DFT results

Formula & Space group & Functional & Result & experiment \\
\hline
Ba₆SrAgSn₈O₂₄ & Amm2 & r2SCANh & crystal density 7.03 g/cm³; formation energy ΔE_cp relative to the most competing phases 49 meV per atom & - \\
FeB & Cmcm & DFT-r2SCAN & crystal density 6.88 g/cm³; formation energy ΔE_cp relative to the most competing phases -52 meV per atom; cohesive energy E_c 5.68 eV atom⁻¹; density of states at the Fermi level 0.46 per eV per atom & FeB (Pnma): density 6.75 g/cm³ \\
MgZnBe₂Te₄ & Pc & r2SCAN+rVV10 & crystal density 4.88 g/cm³; formation energy ΔE_cp relative to the most competing phases 31 meV per atom; cohesive energy E_c 3.25 eV atom⁻¹ & - \\
Hf2NSe2 & R-3m & vdW-DF-cx & crystal density 9.78 g/cm³; formation energy ΔE_cp relative to the most competing phases 108 meV per atom; density of states at the Fermi level 0.29 per eV per atom & - \\
PdCu & R3̄m & DFT-r2SCAN & crystal density 10.56 g/cm³; formation energy ΔE_cp relative to the most competing phases 80 meV per atom; cohesive energy E_c 4.04 eV atom⁻¹; density of states at the Fermi level 0.52 per eV per atom & - \\
FrTh2As3 & P63/mmc & r2SCAN+rVV10 & crystal density 7.62 g/cm³; formation energy ΔE_cp relative to the most competing phases 15 meV per atom & - \\
Co₅Ru₃Al₂ & P4/mmm & DFT-r2SCAN & crystal density 8.83 g/cm³; cohesive energy E_c 5.21 eV atom⁻¹; density of states at the Fermi level 0.501 per eV per atom & - \\
ScGe₂ & Cmcm & DFT-r2SCAN & crystal density 5.72 g/cm³; formation energy ΔE_cp relative to the most competing phases 20 meV per atom; cohesive energy E_c 4.50 eV atom⁻¹; density of states at the Fermi level 0.37 per eV per atom & - \\
(H₃O)PbFe₅(HSO₄)₆(SO₄)₆ & P1 & r2SCAN+U+rVV10 & crystal density 3.06 g/cm³; formation energy ΔE_cp relative to the most competing phases 13 meV per atom & - \\
Sr₃Y₈CrF₃₂ & P1 & r2SCAN0 & crystal density 4.62 g/cm³ & - \\
GeNb₆O₁₆ & Cc & DFT-r2SCAN & crystal density 5.19 g/cm³; formation energy ΔE_cp relative to the most competing phases 8 meV per atom; cohesive energy E_c 6.57 eV atom⁻¹ & - \\
Ag2ScS2Cl & P-3m1 & DFT-r2SCAN & crystal density 4.47 g/cm³; formation energy ΔE_cp relative to the most competing phases 93 meV per atom; cohesive energy E_c 3.94 eV atom⁻¹ & - \\